With rev-vdW-DF2, we obtain for AlH2(hfac) adsorbed on Rh(111) (hfac: hexafluoroacetylacetonate) (remark: some starts fell apart, so it may be short-lived) a nearest-neighbour Al_ads–Rh_surf distance of 2.50 angstrom, a nearest-neighbour H_ads–Rh_surf distance of 1.69 angstrom, a nearest-neighbour C_ads–Rh_surf distance of 2.15 angstrom, a nearest-neighbour O_ads–Rh_surf distance of 2.20 angstrom, a maximum Al–H bond distance in the adsorbate of 2.01 angstrom and a maximum Al–O bond distance in the adsorbate of 1.86 angstrom.
With rev-vdW-DF2, we obtain for AlH2(N(CH3)3) adsorption on Al/Rh-terminated RhAl(110) a nearest-neighbour Al_ads–Rh_surf distance of 2.47 angstrom, a nearest-neighbour distance from adsorbate Al to surface Al of 2.88 angstrom, a nearest-neighbour H_ads–Rh_surf distance of 1.66 angstrom, an Al-N bond length of the adsorbed species of 2.09 angstrom, a maximum C–N bond distance in the adsorbate of 1.49 angstrom and a maximum Al–H bond distance in the adsorbate of 1.96 angstrom.